Simulation summary

With PBEsol+DMFT, we obtain for Ba2NiCuAs2 (P-6m2) a largest lasting moment of a d shell in the paramagnet of 0.265 μB, a largest instantaneous moment of a d shell of 0.969 μB and a mass enhancement of the quasiparticles of 1.624.

Calculations on BaCa$_4$La$_2$Ni$_2$Sr (I4/mmm) with optB86b-vdW yield a volume of 35.4 Å³/atom.